DFT-LDA gives the (100) surface of TiNbO4 in Cmmm (13.2 Å slab) a near-Fermi-level density of states (DOS, window half-width ≈ 0.2 eV) of 0.513 states/eV per atom.

Experiment gives Ni (Fm-3m) a saturation moment per atom of 0.6 μB (bulk value). revPBE predicts that Ni in Fm-3m has a total magnetic moment per atom of 0.63 μ_B/atom.

revTPSS gives the (11-20) surface of B4 MgSe (6.3 Å slab) (remark: doubtful: it includes the strain energy of another functional's geometry) a surface formation energy of 0.48 J/m².

DFT (PBEsol) predicts that a neutral C-on-N antisite defect (CN) in Hf2Ti2C3N in R3m (relative to the pure elements, supercell of 32 atoms) has a formation energy of 2.10 eV.

DFT (PBE) predicts that neutral C at an interstitial site (C_{i}) in L12 WCo3 (32 atoms per supercell) (remark: doubtful) has a net spin magnetization integrated over the cell of 1.512 Bohr magnetons.

When FeB (Pnma) is measured, the saturation moment per atom is 0.56 μB (extrapolated to 0 K). DFT-LDA predicts that FeB in Cmcm has a total magnetic moment per atom of 0.54 μ_B/atom.

DFT (PBEsol) predicts that a (0001) film of TaGe2 (about 11 Å thick, with As for the outermost Ge) has a work function of 4.40 eV.

As measured, Sn (white tin, I41/amd) has a density of 7.3 g/cm³ (293 K). DFT (PBE) predicts that Sn in Fm-3m has a unit-cell parameter a of 4.829 angstrom, a volumetric mass density of 7.003 g/cm3, an average nearest-neighbor distance ⟨d_NN⟩ of 3.414 angstrom and a minimum atomic pair distance r_min of 3.414 angstrom.

DFT (PBEsol) predicts that the (11-20) surface of ordered InAs0.5Sb0.5 in P3m1 (6.7 Å slab) has an EA of 4.34 eV.

r2SCAN meta-GGA gives the (100) surface of TiWO5 in Pmn21 (5.7 Å slab) an EA of 5.27 eV.

DFT (PBEsol) predicts that chalcopyrite LiInTe2 in I-42d has a V/N of 32.4 A^3/atom.

PET-MAD-S 1.6 (machine-learned potential) predicts that In2Al5AsP6 in Cm has a formation enthalpy of -0.60 eV/atom.

DFT (PBEsol) predicts that a neutral As-on-Al antisite defect (AsAl) (site 2 of 2) in GaAl2B2As5 in Imm2 (relative to the pure elements, supercell of 50 atoms) has a formation energy of 2.22 eV.

DFT (PBEsol) gives the (100) surface of tetragonal SrTiO3 in I4/mcm (11.0 Å film) an average nearest-neighbor distance ⟨d_NN⟩ of 1.985 angstrom, a film thickness (nucleus to nucleus) of 10.26 angstrom and a minimum atomic pair distance r_min of 1.754 angstrom.

DFT (PBE) predicts that Ga at the Li position (GaLi) in NiCu2Li in P4/mmm (substituted fraction x = 1/8) has a near-Fermi-level density of states (DOS, window half-width ≈ 0.4 eV) of 0.411 states/eV per atom.

DFT (PBE) gives a neutral O vacancy (site 3 of 3) in KLaTi2O6 in Amm2 (30-atom cell, from the pure elements) a formation energy of 4.52 eV.